First-principles data

We ran r2SCAN on N_O in low-density a-InGaZnO4 (5.24 g/cm³) (site: O, original bonds: O–Ga 1.80 Å, O–Ga 1.87 Å, O–Zn 1.95 Å) (remark: a learned potential made the glass; not checked against measurements, and a related check on crystals missed; a single hole may be bound too weakly; one site in one model) and found that its transition level ε(0/1-) measured down from the CBM is 0.26 eV and its transition level ε(0/1-) measured from the VBM is 0.98 eV.